{"compound": "MgSe₃Zn₂", "space_group": "I-4m2", "method": "vdW-DF3-opt1", "reciprocal of the direction-averaged inverse hole effective mass [m_0]": 0.290}
{"compound": "Cu2AgInTiSe4", "space_group": "P-42m", "method": "rMS-RPBEl", "reciprocal of the direction-averaged inverse hole effective mass [m_0]": 1.081}
{"compound": "O₅PV", "space_group": "P4/nmm", "method": "rVV10", "reciprocal of the direction-averaged inverse hole effective mass [m_0]": 1.925}
{"compound": "Pb2CdSeTe2", "space_group": "P3m1", "method": "MS1", "reciprocal of the direction-averaged inverse hole effective mass [m_0]": 0.573}
{"compound": "BrCClN₂Pb₂", "space_group": "Cm", "method": "PBEsol", "reciprocal of the direction-averaged inverse hole effective mass [m_0]": 0.604, "Hill shear modulus [GPa]": 13.46, "Hill Young's modulus E_H [GPa]": 35.96, "highest Γ-point phonon frequency of the simulation cell [cm⁻¹]": 1978, "formation energy referenced to the C2/m phases of Pb₂CN₂Cl₂ and Pb₂CN₂Br₂ [meV/atom]": 2.849, "ν_VRH": 0.336}
{"compound": "AgAuCl₄", "space_group": "C2/c", "system": "2D sheet, 1 layer", "method": "r2SCAN+D3(BJ)", "remark": "doubtful", "reciprocal of the direction-averaged inverse hole effective mass [m_0]": 2.098}
{"compound": "Ag₂BrCl₃Cs₃I", "space_group": "I-4m2", "method": "mTASK", "reciprocal of the direction-averaged inverse hole effective mass [m_0]": 0.866}
{"compound": "ordered CuAl₀.₅Ga₀.₅Br₄", "space_group": "C2", "method": "LDA", "remark": "doubtful", "reciprocal of the direction-averaged inverse hole effective mass [m_0]": 1.370}
{"compound": "AsBiTe₃", "space_group": "P2₁/m", "method": "PBEsol", "reciprocal of the direction-averaged inverse hole effective mass [m_0]": 0.480, "Hill shear modulus [GPa]": 13.37, "Hill Young's modulus E_H [GPa]": 34.68, "ν_VRH": 0.297, "longitudinal wave speed c_L in a polycrystal [km/s]": 2.581}
{"compound": "MoBiF6", "space_group": "R-3", "method": "WC", "remark": "doubtful", "reciprocal of the direction-averaged inverse hole effective mass [m_0]": 1.400}
{"compound": "ordered Ba₀.₅Sr₁.₅Cu₂O₃", "space_group": "P1", "method": "r2SCAN", "remark": "doubtful: two programs disagree under PBEsol", "reciprocal of the direction-averaged inverse hole effective mass [m_0]": 3.750}
{"compound": "ordered SnS₁.₅Se₀.₅", "space_group": "P-1", "system": "2D sheet, 1 layer", "method": "rVV10", "remark": "doubtful", "reciprocal of the direction-averaged inverse hole effective mass [m_0]": 0.498}
{"compound": "Mg₅S₄Se₂Sr", "space_group": "C2", "method": "r2SCAN", "reciprocal of the direction-averaged inverse hole effective mass [m_0]": 0.542, "formation energy referenced to the C2/m phases of SrMg₅Se₆ and SrMg₅S₆ [meV/atom]": 11.09}
{"compound": "ordered Cs₀.₄Li₀.₆At", "space_group": "C2/m", "method": "PBEsol", "reciprocal of the direction-averaged inverse hole effective mass [m_0]": 0.731}
{"compound": "Hg₂MgSSe₂", "space_group": "Cmc2₁", "method": "LDA", "remark": "doubtful: the gap is so narrow that the bands may be inverted", "reciprocal of the direction-averaged inverse hole effective mass [m_0]": 0.092}
{"compound": "BrCl₅Rb₂Sn", "space_group": "I4mm", "method": "HSE06", "remark": "doubtful", "reciprocal of the direction-averaged inverse hole effective mass [m_0]": 1.453}
{"compound": "GeSb₂SeTe₃", "space_group": "Pm", "method": "TPSS", "remark": "doubtful: the gap is so narrow that the bands may be inverted", "reciprocal of the direction-averaged inverse hole effective mass [m_0]": 0.152}
{"compound": "AgBS2", "space_group": "I-42d", "method": "HLE17", "reciprocal of the direction-averaged inverse hole effective mass [m_0]": 1.014}
{"compound": "BrH₂HgN", "space_group": "Pmma", "method": "r2SCAN+D3(BJ)", "reciprocal of the direction-averaged inverse hole effective mass [m_0]": 0.754, "Hill shear modulus [GPa]": 9.51, "Hill Young's modulus E_H [GPa]": 25.99, "ν_VRH": 0.367, "longitudinal wave speed c_L in a polycrystal [km/s]": 2.749, "transverse elastic wave velocity in the polycrystal [km/s]": 1.261}
{"compound": "AlPo₂Tl", "space_group": "I4/mcm", "method": "SCAN+rVV10", "reciprocal of the direction-averaged inverse hole effective mass [m_0]": 0.493}
{"compound": "BeCl₆SbTl", "space_group": "P3", "method": "r2SCAN", "reciprocal of the direction-averaged inverse hole effective mass [m_0]": 6.291}
{"compound": "AtNTh", "space_group": "P4/nmm", "system": "2D sheet, 2 layers", "method": "r2SCAN+rVV10", "reciprocal of the direction-averaged inverse hole effective mass [m_0]": 0.377}
{"compound": "ordered Ba₀.₅Ca₁.₅ZnNSb", "space_group": "Pm", "method": "optB88-vdW", "remark": "doubtful: the gap is so narrow that the bands may be inverted", "reciprocal of the direction-averaged inverse hole effective mass [m_0]": 0.188}
{"compound": "ordered AlP₀.₂Sb₀.₂As₀.₆", "space_group": "Cm", "method": "SCAN", "reciprocal of the direction-averaged inverse hole effective mass [m_0]": 0.333}